{"compound": "Ag2SnSe3", "space_group": "Fdd2, No. 43", "system": "Mn substitutional on Ag (site 1 of 3), substituted fraction x = 1/8", "method": "DFT (LDA)", "remark": "doubtful: the moment doesn't fit the electron count, so bands are partly filled on this k-mesh", "calculated gap between filled and empty levels [eV]": 0.000}
{"compound": "LaAuInGa2", "space_group": "Imm2, No. 44", "system": "(100) surface, slab thickness = 8.7 Å", "method": "r2SCAN+D3(BJ)", "remark": "doubtful: it includes the strain energy of another functional's geometry", "surface energy [J/m2]": 1.18}
{"compound": "UO2F2", "space_group": "R-3m, No. 166", "system": "two-dimensional (2D) nanosheet, 2 layers thick", "method": "r2SCAN+rVV10+SOC", "electron affinity [eV]": 6.82}
{"compound": "half-Heusler YbNiSb", "system": "Co substitutional on Ni, substituted fraction x = 1/8", "method": "r2SCAN+SOC", "remark": "4f moments left out", "density of states within about 0.4 eV of the Fermi level [states/eV per atom]": 0.869, "net spin moment of the cell [μB]": 3.374, "largest spin moment on one atom [μB]": 1.753, "largest orbital moment on one atom, in size [μB]": 0.139}
{"compound": "Pt6PdAl", "space_group": "P4/mmm, No. 123", "system": "neutral Al vacancy defect, 32-atom supercell, referenced to the pure elements", "method": "MACE-MPA-0 (machine-learned potential)", "formation energy [eV]": 3.52}
{"compound": "Ag5In2Sn", "space_group": "Pmmm, No. 47", "system": "neutral Ag vacancy defect (site 3 of 4), supercell of 32 atoms", "method": "DFT-r2SCAN", "mean outward shift of the defect site's first shell of neighbours [Å]": -0.053, "largest shift of a host atom [Å]": 0.213}
{"compound": "TaV2W3", "space_group": "P4/mmm, No. 123", "system": "Re substitutional on W (next to 8 V and 6 W), substituted fraction x = 1/12", "method": "DFT-r2SCAN", "lattice constant a [Å]": 3.117, "lattice constant c [Å]": 9.367, "mean distance from the doped site to its 14 nearest neighbours [Å]": 2.844, "change in volume per atom [%]": -0.434}
{"compound": "ordered Ba0.5Sr0.5CuO4", "space_group": "P1, No. 1", "method": "DFT-r2SCAN", "energy of mixing from BaCuO4 and SrCuO4 in the P-1 structure [meV/atom]": 6.793}